hydroxylated α-cristobalite SiO2(101) with 4.9 single silanols per nm², reaction O-H* + V(NEtMe)4 → O-V(NEtMe)3* + HNEtMe (first ligand exchange), A = 1.63 nm² per surface cell | r2SCAN+rVV10 (remark: the saddle covers only a later part of the step) | zero-point correction to the activation barrier, from the start of the path 0.00 eV | ΔZPE of the transition state relative to the separated reactants 0.07 eV